Compound & Symmetry & Case & Functional & Remark & Result \\
\hline
Au$_{5}$AgGa$_{2}$ & I4/mcm & - & HSE & - & mean density of states in a window of roughly ±0.4 eV centred on E$_{F}$ 0.199 states/eV per atom \\
Co$_{4}$PtAl$_{5}$ & P4/mmm & neutral Co vacancy defect ($\mathrm{Vac_{Co}}$) (site 2 of 2), 40 atoms per supercell & BLYP & - & mean density of states in a window of roughly ±0.4 eV centred on E$_{F}$ 0.428 states/eV per atom \\
TaWMoP$_{3}$ & P$\bar{6}$m2 & - & SCAN+rVV10 & - & mean density of states in a window of roughly ±0.4 eV centred on E$_{F}$ 0.408 states/eV per atom \\
PtAg7 & Fm-3m & neutral Ag vacancy (next to 10 Ag and 2 Pt), 32-atom cell & HSE & - & mean density of states in a window of roughly ±0.4 eV centred on E$_{F}$ 0.205 states/eV per atom \\
MgMoPd$_{6}$ & P4/mmm & - & HSE & - & mean density of states in a window of roughly ±0.4 eV centred on E$_{F}$ 0.319 states/eV per atom \\
Zr8NbMoGa6 & I-42m & - & r²SCAN & - & mean density of states in a window of roughly ±0.4 eV centred on E$_{F}$ 0.888 states/eV per atom; Voigt–Reuss–Hill shear modulus 50.52 GPa; isotropic Young's modulus in the Voigt–Reuss–Hill (VRH) scheme 133.9 GPa; formation energy referenced to the I4/mcm phases of Zr$_{4}$NbGa$_{3}$ and Zr$_{4}$MoGa$_{3}$ -3.387 meV/atom; ν$_{VRH}$ 0.325; longitudinal wave speed c$_{L}$ in a polycrystal 5.166 km/s \\
MnAu$_{2}$Al & P6$_{3}$/mmc & neutral Al vacancy defect ($\mathrm{Vac_{Al}}$), 32 atoms per supercell & r²SCAN & - & mean density of states in a window of roughly ±0.4 eV centred on E$_{F}$ 0.303 states/eV per atom; DOS spin polarization near E$_{F}$ -1.60 %; total spin magnetic moment of the cell 35.04 μB; maximum spin magnetic moment on a single atom 4.424 μB \\
ZrGa2-type TiAl$_{2}$ & - & Sb incorporated on the Al sublattice ($\mathrm{Sb_{Al}}$) (site 1 of 3), 1 out of 24 & GGA-PBEsol & - & mean density of states in a window of roughly ±0.4 eV centred on E$_{F}$ 0.478 states/eV per atom \\
Mg$_{4}$FePt$_{5}$Pd$_{4}$ & Cm & middle impurity pair & HSE & - & mean density of states in a window of roughly ±0.4 eV centred on E$_{F}$ 0.337 states/eV per atom; DOS spin polarization near E$_{F}$ -8.83 %; total spin magnetic moment of the cell 7.851 μB; maximum spin magnetic moment on a single atom 3.637 μB \\
Ag$_{2}$Cu$_{7}$ & R$\bar{3}$ & Au incorporated on the Cu sublattice ($\mathrm{Au_{Cu}}$) (next to 6 Ag and 6 Cu), 1 out of 28 & GGA-PBEsol & - & mean density of states in a window of roughly ±0.4 eV centred on E$_{F}$ 0.298 states/eV per atom \\
MgFeCr$_{3}$AlO$_{8}$ & R3m & - & BLYP & not the ground state & mean density of states in a window of roughly ±0.4 eV centred on E$_{F}$ 0.206 states/eV per atom; DOS spin polarization near E$_{F}$ -96.10 %; maximum spin magnetic moment on a single atom 3.612 μB \\
PtSeTe & P$\bar{3}$m1 & neutral Se on the Pt site ($\mathrm{Se_{Pt}}$) (next to 3 Se and 3 Te), 36 atoms per supercell & TM & - & mean density of states in a window of roughly ±0.4 eV centred on E$_{F}$ 0.346 states/eV per atom \\
IrWO5 & Amm2 & N substituting for O (next to 2 W), 10% N & r2SCAN+D3(BJ) & - & mean density of states in a window of roughly ±0.4 eV centred on E$_{F}$ 0.192 states/eV per atom \\
CaZn$_{2}$Al$_{2}$ & Cmme & Ge incorporated on the Al sublattice ($\mathrm{Ge_{Al}}$) (5-fold site), 1 out of 12 & GGA-PBEsol & - & mean density of states in a window of roughly ±0.4 eV centred on E$_{F}$ 0.322 states/eV per atom \\
Fe$_{10}$SnPb & C2/m & - & GGA-PBEsol & - & mean density of states in a window of roughly ±0.4 eV centred on E$_{F}$ 0.889 states/eV per atom; DOS spin polarization near E$_{F}$ -8.12 %; maximum spin magnetic moment on a single atom 2.486 μB; formation energy referenced to the Cmmm phases of Fe$_{5}$Sn and Fe$_{5}$Pb 3.040 meV/atom \\
C15 ScNi$_{2}$ & - & Zn incorporated on the Ni sublattice ($\mathrm{Zn_{Ni}}$), 25% Zn doping & WC & - & mean density of states in a window of roughly ±0.4 eV centred on E$_{F}$ 0.693 states/eV per atom \\
NbIr$_{3}$ & P6$_{3}$/mmc & - & r²SCAN & - & mean density of states in a window of roughly ±0.4 eV centred on E$_{F}$ 0.385 states/eV per atom; Voigt–Reuss–Hill shear modulus 200.7 GPa; isotropic Young's modulus in the Voigt–Reuss–Hill (VRH) scheme 502.7 GPa; C$_{11}$ 622.8 GPa; C$_{12}$ 200.3 GPa; C$_{13}$ 180.0 GPa \\
ScHfPd$_{6}$ & P6$_{3}$/mmc & neutral Sc on the Pd site ($\mathrm{Sc_{Pd}}$) (site 2 of 2), 32 atoms per supercell & r2SCAN+SOC & - & mean density of states in a window of roughly ±0.4 eV centred on E$_{F}$ 0.302 states/eV per atom \\
TiRuPtAl & P4mm & Zr incorporated on the Ti sublattice ($\mathrm{Zr_{Ti}}$), 1 out of 8 & rev-vdW-DF2 & - & mean density of states in a window of roughly ±0.4 eV centred on E$_{F}$ 0.593 states/eV per atom \\
Sc$_{5}$Ga$_{2}$Sn & Fmmm & - & N12 & - & mean density of states in a window of roughly ±0.4 eV centred on E$_{F}$ 1.164 states/eV per atom \\
ZrTi$_{2}$NiSi$_{4}$ & Pm & - & HISS+SOC & - & mean density of states in a window of roughly ±0.4 eV centred on E$_{F}$ 0.357 states/eV per atom \\
Hf$_{3}$Se$_{2}$Te$_{4}$ & P3m1 & neutral Se vacancy defect ($\mathrm{Vac_{Se}}$) (site 1 of 2), 36 atoms per supercell & r2SCAN+D3(BJ) & doubtful & mean density of states in a window of roughly ±0.4 eV centred on E$_{F}$ 0.271 states/eV per atom \\
CdDyNi$_4$ & F$\bar{4}$3m, no. 216 & erbium substitutional on dysprosium, 1 out of 4 & OFR2 & not the ground state & mean density of states in a window of roughly ±0.4 eV centred on E$_{F}$ 1.196 states/eV per atom; DOS spin polarization near E$_{F}$ -31.73 %; total spin magnetic moment of the cell 17.92 μB; maximum spin magnetic moment on a single atom 4.710 μB \\
Ti$_{2}$VMo$_{5}$N$_{4}$ & Pmm2 & neutral N interstitial ($\mathrm{N_{i}}$), 24 atoms per supercell & r²SCAN & - & mean density of states in a window of roughly ±0.4 eV centred on E$_{F}$ 0.508 states/eV per atom \\